DFT results

## a single Ag adatom on graphene, unreacted with the surface
r2SCAN+rVV10 results
remark: this method missed its lab check
energy released on adsorbing a free atom from vacuum (positive if exothermic): 0.27 eV

## gaseous V(O)Me2⁻, triplet, anion of: dimethyloxovanadium
PBE0-D3(BJ)//ωB97X-D3(BJ) results
remark: the singlet is spin-contaminated, so the true gap is probably about twice this
singlet–triplet splitting ΔEST (singlet minus triplet, no ZPE): 0.33 eV

## threefold-coordinated Si atom bonded to two Si and one O, close to the HfO₂/Si(001) interface, 0.4 Å into the Si from interface 1, the upper (001) face of Si against HfO2, total charge 0, reaction: Si• + H2O → Si-OH + H
HISS results
remark: one path at one site in one model; the released atom ends up bonded, not free; an end point may not be fully relaxed; the path dips below its start; not checked against measurements
energy change of the reaction (products minus reactants): -0.26 eV

## formation of WO(SiH₂ClO)Cl₃ from WO₂Cl₂ and SiH₂Cl₂ via gas-phase addition
ωB97X-D3(BJ) results
Δ‡S at 298 K and 1 bar (singlet PES, referenced to separated reactants): -179.8 J/(mol K)
change in zero-point energy on going from the free reactants to the singlet transition state: 3.6 kJ/mol

## one excess Mo atom in hydrogenated a-SiCN at 39 at.% H, charge +1, mean over cells
DD-PBE0 on r2SCAN geometries results
remark: not checked against measurements; the glass is a bond-switching model; an electronic state is unsure; a saddle is unconfirmed; a lower path may be missing
energy barrier to migrate 10 Å from the most stable site: 2.81 eV

## proton-transfer transition state of the gas-phase ligand exchange NbCl₅ + CH₃CH(CH₃)OH → Nb(CH₃CH(CH₃)O)Cl₄ + HCl, singlet path
ωB97X-D3(BJ) results
magnitude of ν_imag: 787 1/cm
sum of Hirshfeld charges on the atoms of the first reactant: -0.05 e

## NiSi [Pnma]
RPBE on rescaled r2SCAN geometries results
E_f: -0.5 eV atom⁻¹
expt.: formation enthalpy = -83.9 kJ/mol, or -0.435 eV/atom (298 K)

## a-Si₃N₄ with 4.3 NH₂/nm² and 4.3 NH/nm², inhibitor layer of benzoic acid (bound by PhCOOH + NH2* → C7H5O2* + NH3), 1.16 nm² cell, 0.9 molecules per nm²
r2SCAN+rVV10 results
remark: one patch of a glass that a learned potential made; the slab has a lower form
fractional coverage based on van der Waals radii: 0.29
largest opening diameter: 8.1 Å
average layer height above the surface, taken at the molecules' uppermost atoms: 4.6 Å

## surface reaction CH₂CHC(ads) + O(ads) → CHCHC(ads) + OH(ads) on Ir(211)
optB88-vdW//rev-vdW-DF2 results
remark: not checked against measurements
ΔE of reaction with adsorbates at infinite separation: -0.29 eV

## gas-phase reaction ZnH(tBu) → ZnH2 + Me2C=CH2
CCSD(T)//PBE0-D3(BJ) results
remark: not checked against measurements
HTS − H_reactants at 298 K, single step: 185.7 kJ/mol

## a-InGaO (In:Ga = 3:1), In atom (bonded to 7 O; to 5 O without the defect; 3.86 Å from the defect) at interstitial H (charge -1; as H on metal; nearest metals In at 1.8 Å, In at 2.0 Å, Ga at 3.3 Å, Ga at 3.4 Å and Ga at 3.5 Å)
HSE06 on r2SCAN geometries results
remark: such values missed their lab check, which had only other elements; a learned potential made the glass; usually not the lowest form at this charge; includes a lasting rearrangement of the glass
¹¹⁵In NMR quadrupolar coupling parameter C_Q: 285 MHz

## surface reaction MoO₂I₂(ads) + Zn(ads) → MoO₂I(ads) + ZnI(ads) on Mo(110)
harmonic transition-state theory on RPBE//rev-vdW-DF2 results
remark: the barrier may be too low, as DFT didn't follow the whole path
common logarithm of the rate constant of the forward reaction in s⁻¹ per site, at 200 °C and unit coverages: 4.7
common logarithm of the rate constant of the forward reaction in s⁻¹ per site, at 300 °C and unit coverages: 6.1
common logarithm of the rate constant of the forward reaction in s⁻¹ per site, at 400 °C and unit coverages: 7.1

## the transition state of the gas-phase silylation Rh(C2H4)2(acac) + Si2H6 → Rh(C2H4)2(SiH3) + SiH3OC(CH3)(CHC(CH3)(O)), singlet path, step 1 of 2; acac: acetylacetonate
ωB97X-D3(BJ) results
magnitude of ν_imag: 152 1/cm
Rh–Si bond length (additional bond between the reactants): 2.87 Å
Rh-Si Mayer bond order (extra bond between the reactants): 0.21
sum of Hirshfeld charges on the atoms of the first reactant: 0.14 e

## self-adatom on Ru(0001) precovered with 5.9 N atoms nm⁻², 1.02 nm² cell
r2SCAN+rVV10//rev-vdW-DF2 results
remark: the same calculation in rev-vdW-DF2 missed its lab check on clean surfaces
formation energy relative to Ru(s): 1.81 eV
adsorption energy relative to that on the clean surface (positive = destabilized): 0.43 eV

## wet-etch step in which aqueous F⁻ breaks the Si-Ge bond of the SiGe cluster model SiH₂(OH)-GeH₃, 3 further explicit waters, etchant at 1 mol/L, associative path
ωB97M-V/C-PCM//B3LYP-D4 results
remark: this method missed its lab check; the change with temperature is unreliable; rough, as its top isn't a saddle; ωB97M-V's barriers for Ge and SiGe are far above those from measured etch rates
log10 of the Eyring rate constant per bond (s⁻¹) at 80 °C and 1 M etchant: 4.5

## a-InZnO (In:Zn = 1:2), O vacancy (charge +1; the missing O was bonded to 2 In and 2 Zn; nearest metals Zn at 2.1 Å, Zn at 2.2 Å, In at 2.3 Å, In at 2.6 Å and Zn at 3.3 Å)
HSE06 on r2SCAN geometries results
remark: not checked against measurements; a learned potential made the glass; it may ionize in a larger cell; this form is never the stable one in HSE06
standard deviation of the full EPR spectrum due to In, Ga and H hyperfine splittings: 232.2 mT
second-moment width √M2 of the full In, Ga and H ESR hyperfine envelope omitting the nucleus with the largest share of M2: 135.7 mT
normalized participation ratio of the spin density (~160-atom cell): 0.055

## amorphous InGaZnO4, Zn atom (bonded to 3 O; to 4 O without the defect; 1.76 Å from the defect) at an O vacancy (charge 0; the missing O was bonded to 1 In and 3 Zn; nearest metals Zn at 1.6 Å, Zn at 1.8 Å, In at 1.9 Å, Zn at 2.5 Å and Ga at 3.3 Å)
r2SCAN results
remark: such values missed their lab check; a learned potential made the glass
nuclear quadrupole coupling constant C_Q of ⁶⁷Zn: 22.2 MHz
ηQ: 0.41

## amorphous SiO2 with 4.1 OH per nm², reaction O-H* + MoOCl4 → O-MoOCl3* + HCl at a full inhibitor layer of acetic acid (bound by AcOH + OH* → C2H3O2* + H2O; 3.4 per nm²), 1.45 nm² cell, gas at 10 Pa
transition-state theory on optB88-vdW//r2SCAN+rVV10 results
remark: not checked against measurements; an unconfirmed saddle; one patch of a glass that a learned potential made; the slab has a lower form; with estimated vibrations
log10 of the rate constant from the adsorbed state in s⁻¹ at 400 °C: -5.6

## amorphous Al₂O₃ surface with an OH density of 7.2 nm⁻², GaCl3 adsorbed on a full inhibitor layer of (dimethylamino)trimethylsilane (bound by SiMe3(NMe2) + H* → SiC3H9* + C2H7N; 2.7 per nm²), 1.11 nm² cell
optB88-vdW//r2SCAN+rVV10 results
remark: not checked against measurements; one patch of a glass that a learned potential made; the slab has a lower form
non-dissociative adsorption energy (negative if bound): -1.27 eV

## N-substituted SrTiO₃ perovskite (2 N replacing O, 1 O vacancy, 4-f.u. cell), lowest arrangement found, stress-free, space group P1, pseudocubic axes a ≤ b ≤ c, single domain at 0 K and fixed strain
PBEsol results
remark: the same calculation in r2SCAN+rVV10 missed its lab check; the cell is polar, so this may be a frozen ferroelectric's response; omits the quantum motion that keeps real SrTiO3 non-polar
large-signal permittivity along c over ±1 MV/cm: 91.4
induced polarization at 1 MV/cm in the stiffer direction along the c axis: 5.55 μC cm⁻²
stored energy density at 1 MV/cm along c (stiffer field polarity): 2.54 J/cm³
P(1 MV/cm) − P(0) along c in the softer sense: 10.45 μC cm⁻²
ESD at 1 MV/cm (along c, softer polarity): 5.46 J/cm³

## MoF₆ over W(110) half covered by a (2×1) O adlayer in threefold hollows, coverage 0.88 per nm², reacted: split into MoF5 (on O and W) and F (on W), 1 Mo-F bond opened
r2SCAN+rVV10 results
remark: not checked against measurements; other products may be lower
reactive adsorption energy E_ads vs. gas-phase adsorbate (more negative = stronger binding): -2.01 eV

## surface-bound SiH₂F on silicon-terminated CoSi₂(111)
optB88-vdW//rev-vdW-DF2 results
remark: the same calculation in rev-vdW-DF2 missed its lab check
reaction energy to form it from the gases HF, SiH₄ and H₂: -2.00 eV

## gas-phase dissociative ionization e⁻ + HfI(NMe2)2 → HfI(NMe2) + NMe2⁺ + 2 e⁻
B2GP-PLYP-D3(BJ)//ωB97X-D3(BJ) results
remark: not checked against measurements; a ground state's spin is unsure; the ion is taken intact, though it has a lower isomer
thermodynamic energy threshold E_thr at 0 K: 12.82 eV

## 3C-silicon carbide [F4̄3m], Nb_Si center, charge +1, no free-carrier scattering, 1e20 defects/cm³
PBEsol (partly with r2SCAN force constants) + T-matrix and Boltzmann transport results
remark: the same calculation in r2SCAN missed its lab check on dopants that give free carriers; may not be converged in the phonon mesh; from a small supercell, whose images affect the defect strongly
lattice thermal conductivity κL at 300 K in the mass-only approximation for defect scattering: 217 W m-1 K-1